First-principles data

Compound, System, Theory, Remark, Shortest Cu–Al bond length between adsorbate and surface [Å], Minimum Cu-Cu bond length between adsorbate and surface [Å], Shortest O–Al bond length between adsorbate and surface [Å], Shortest C–Al bond length between adsorbate and surface [Å], Shortest C–Cu bond length between adsorbate and surface [Å], Maximum C-C bond length within the adsorbate [Å]
Cu(CF3C(O)CC(CF3)O)(cod) adsorbed on Al/Cu-terminated θ-CuAl2(101), "cod: 1,5-cyclooctadiene", rev-vdW-DF2, "some starts fell apart, so it may be short-lived", 2.51, 2.62, 1.78, 2.02, 2.10, 1.56